First-principles data

Calculations on Ni₂PCl [P3m1] (cell parameters taken from Mn₂PCl) with GGA-PBEsol yield an average nearest-neighbour interatomic distance of 2.230 Å and an avg. NN distance at the Ni site (4 neighbors) of 2.311 Å. Calculations on a free-standing 2D crystal of Sb₂SSeI₂ with PBE+D3 yield a directionally averaged hole effective mass (harmonic mean) of 2.315 m_0.